{"compound": "clean W(110)", "system": "H2 adsorbed on a full inhibitor layer of 3-hexyne (bound by hexyne → C6H9* + ½ H2; 3.4 per nm²), 1.48 nm² periodic slab model", "method": "transition-state theory on rev-vdW-DF2//r2SCAN+rVV10", "remark": "r2SCAN+rVV10 missed its lab check on layers' densities and losses", "Arrhenius desorption activation energy of the intact molecule at 250 °C [eV]": 0.24, "log10 of the molecular desorption rate constant in s⁻¹ at 150 °C": 12.1, "log10 of the molecular desorption rate constant in s⁻¹ at 250 °C": 12.6, "log10 of the molecular desorption rate constant in s⁻¹ at 350 °C": 13.0}
{"compound": "amorphous SiO2 with 4.1 OH/nm²", "system": "trimethylgallium adsorbed, 1.45 nm² periodic slab model", "method": "transition-state theory on optB88-vdW//r2SCAN+rVV10", "remark": "not checked against measurements; one patch of a glass that a learned potential made; the slab has a lower form", "Arrhenius desorption activation energy of the intact molecule at 250 °C [eV]": 0.64, "log10 of the molecular desorption rate constant in s⁻¹ at 150 °C": 10.2, "log10 of the molecular desorption rate constant in s⁻¹ at 250 °C": 11.7, "log10 of the molecular desorption rate constant in s⁻¹ at 350 °C": 12.7}
{"compound": "amorphous Al2O3 with 7.2 OH/nm²", "system": "tricarbonyl(cycloheptatriene)molybdenum adsorbed on a full inhibitor layer of butylphosphonic acid (bound by BuPO3H2 + OH* → PC4H10O3* + H2O; 5.4 per nm²), 1.11 nm² periodic slab model", "method": "transition-state theory on HSE06-D3(BJ)//r2SCAN+rVV10", "remark": "not checked against measurements; one patch of a glass that a learned potential made; the reference layer relaxed to a lower form; the slab has a lower form; with estimated vibrations", "Arrhenius desorption activation energy of the intact molecule at 250 °C [eV]": 0.60, "log10 of the molecular desorption rate constant in s⁻¹ at 150 °C": 10.7, "log10 of the molecular desorption rate constant in s⁻¹ at 250 °C": 12.1, "log10 of the molecular desorption rate constant in s⁻¹ at 350 °C": 13.0}
{"compound": "a-Si3N4 with 4.3 NH2/nm² and 4.3 NH/nm²", "system": "MoCl5 adsorbed on a full inhibitor layer of methanesulfonic acid (bound by MeSO3H + NH2* → CH3SO3* + NH3; 3.4 per nm²), less one molecule per cell,, 1.16 nm² periodic slab model", "method": "transition-state theory on HSE06-D3(BJ)//r2SCAN+rVV10", "remark": "not checked against measurements; one patch of a glass that a learned potential made; the slab has a lower form; with estimated vibrations", "Arrhenius desorption activation energy of the intact molecule at 400 °C [eV]": 1.21, "log10 of the molecular desorption rate constant in s⁻¹ at 250 °C": 7.4, "log10 of the molecular desorption rate constant in s⁻¹ at 400 °C": 10.0, "log10 of the molecular desorption rate constant in s⁻¹ at 550 °C": 11.7}
{"compound": "bare Ru(0001)", "system": "MoCl5 adsorbed on a full inhibitor layer of pyridine (bound by pyridine → pyridine*; 2.5 per nm²), less one molecule per cell,, 1.57 nm² cell", "method": "transition-state theory on r2SCAN+rVV10", "remark": "not checked against measurements; with estimated vibrations", "Arrhenius desorption activation energy of the intact molecule at 400 °C [eV]": 5.91, "log₁₀ of the Arrhenius prefactor for desorption of the intact molecule, in s⁻¹, at 400 °C": 18.6, "log10 of the molecular desorption rate constant in s⁻¹ at 250 °C": -38.3, "log10 of the molecular desorption rate constant in s⁻¹ at 400 °C": -25.6, "log10 of the molecular desorption rate constant in s⁻¹ at 550 °C": -17.6}
{"compound": "bare Cu(111)", "system": "butylphosphonic acid adsorbed, 1.48 nm² cell", "method": "transition-state theory on optB88-vdW//r2SCAN+rVV10", "remark": "not checked against measurements", "Arrhenius desorption activation energy of the intact molecule at 250 °C [eV]": 1.12, "log10 of the molecular desorption rate constant in s⁻¹ at 150 °C": 5.2, "log10 of the molecular desorption rate constant in s⁻¹ at 250 °C": 7.8, "log10 of the molecular desorption rate constant in s⁻¹ at 350 °C": 9.5, "log10 of the molecular desorption rate constant in s⁻¹ at 450 °C": 10.7}
{"compound": "amorphous HfO2 with 6.7 OH/nm²", "system": "tetrakis(dimethylamido)hafnium adsorbed on a full inhibitor layer of pyrrole (bound by pyrrole + OH* → C4H4N* + H2O; 3.3 per nm²), 1.19 nm² periodic slab model", "method": "transition-state theory on HSE06-D3(BJ)//r2SCAN+rVV10", "remark": "not checked against measurements; one patch of a glass that a learned potential made; with estimated vibrations", "Arrhenius desorption activation energy of the intact molecule at 250 °C [eV]": 0.99, "log10 of the molecular desorption rate constant in s⁻¹ at 150 °C": 7.3, "log10 of the molecular desorption rate constant in s⁻¹ at 250 °C": 9.6, "log10 of the molecular desorption rate constant in s⁻¹ at 350 °C": 11.1}